Rb3Cd2Cl7(001) [I4/mmm, no. 139], 13.1 Å thin film
functional: HISS+SOC
calculated bandgap energy: 4.5 eV

HfPd2Cu [I4/mmm, no. 139]
functional: SevenNet-0 (machine-learned potential)
mean atomic volume: 16 Å^3/atom

CaPdNiAl5 [Imm2, no. 44]
functional: SevenNet-0 (machine-learned potential)
formation energy per atom: -0.6 eV atom⁻¹

BaLaRu2Ge2 [P4mm], Ni substituting for Ru, 1 in 8
functional: SOGGA
density of states within about 0.4 eV of the Fermi energy: 0.698 states/eV per atom